Computed values

GeSeS (space group Pmmn, No. 59), (001) surface plane / r²SCAN+D4 / ionization energy 5.25 eV
CuAu-ordered GaAlN2 (space group P-4m2), (112) surface / r²SCAN / ionization energy 5.85 eV
ordered Cd0.5Zn0.5MoN2 (space group P-3m1, No. 164), (0001) surface plane / r²SCAN / ionization energy 4.60 eV
HfGe2N4 (space group P4_122, No. 91), (110) surface plane / r²SCAN / ionization energy 4.85 eV
monocalcium gallate (space group Pnma, No. 62), (130) surface plane / r²SCAN / ionization energy 6.13 eV
beta-trigermanium tetranitride (space group P6_3/m, No. 176), (11-20) surface plane / r²SCAN / ionization energy 5.44 eV
dolerophanite (copper(II) oxysulfate), (10-1) surface plane / r²SCAN / ionization energy 7.02 eV
Ca4YAsS4 (space group Immm), (150) surface / r²SCAN+rVV10 / ionization energy 3.94 eV
Ga7AsN8 (space group Cm, No. 8), (100) surface plane / r²SCAN+rVV10 / ionization energy 5.66 eV
CdTe2 (space group Pa-3, No. 205), (100) surface plane / r²SCAN / ionization energy 4.85 eV
CsAuSi2Cl6 (space group Pa-3), (100) surface / r²SCAN / ionization energy 6.50 eV
scandium sesquioxide (space group R-3c, No. 167), (01-12) surface plane / r²SCAN / ionization energy 5.59 eV
In2Al3BiSb4 (space group R3m, No. 160), (11-20) surface plane / r²SCAN+rVV10 / ionization energy 4.96 eV
Cd3SiAs6 (space group Pnn2, No. 34), (010) surface plane / r²SCAN+rVV10 / ionization energy 4.65 eV
Ga2AlAs3 (space group C2), (10-3) surface / r²SCAN / ionization energy 5.32 eV
Tl2MgNiAl10F36 (space group P3m1), (11-20) surface / r²SCAN / ionization energy 7.62 eV
CaPb2SnTe4 (space group R-3m, No. 166), (01-18) surface plane / r²SCAN / ionization energy 4.52 eV
La3Cu3Bi4 (space group I-43d), (110) surface / r²SCAN / ionization energy 4.20 eV
ordered CdTe0.5S0.5 (space group I-42d, No. 122), (110) surface plane / r²SCAN / ionization energy 5.85 eV
SnAs (space group C2/m), (20-1) surface / r²SCAN+rVV10 / ionization energy 5.15 eV
LiMg2InSb4 (space group Pc, No. 7), (010) surface plane / r²SCAN / ionization energy 4.71 eV
Li2Zn3GeP4 (space group I-42m, No. 121), (102) surface plane / r²SCAN / ionization energy 4.65 eV
PtSnO4 (space group P2/c, No. 13), (110) surface plane / r²SCAN / ionization energy 6.66 eV
rock-salt LaP (space group Fm-3m), (100) surface / r²SCAN / ionization energy 3.83 eV